Simulation summary

harmonic transition-state theory on r2SCAN+rVV10//rev-vdW-DF2 gives the reaction N2H4* → 2 NH2* on Ru(10-15) precovered with 1.8 acac per nm² (1.69 nm² cell, acac: acetylacetonate) (remark: the same calculation in rev-vdW-DF2 missed its lab check on clean surfaces' barriers) a log10 of the forward rate constant in s⁻¹ (200 °C) of 8.5, a log10 of the forward rate constant in s⁻¹ (300 °C) of 9.4, a log10 of the forward rate constant in s⁻¹ (400 °C) of 10.0 and a log10 of the backward rate constant in s⁻¹ (300 °C, per site at unit coverages) of -11.9.
harmonic transition-state theory on RPBE//rev-vdW-DF2 gives the reaction Co(tmeda)Cl2* → Co(CH3N(CH3)CH2CHN(CH3)CH3)Cl2* + H* on Si-terminated CoSi2(111) precovered with 5.4 CH3 per nm² (1.49 nm² cell, tmeda: tetramethylethylenediamine) (remark: the surface itself rearranges; only an estimate, as no saddle converged; may be too fast, as any rise to the separated fragments isn't counted) a log10 of the forward rate constant in s⁻¹ (200 °C) of -3.7, a log10 of the forward rate constant in s⁻¹ (300 °C) of -1.0 and a log10 of the forward rate constant in s⁻¹ (400 °C) of 1.0.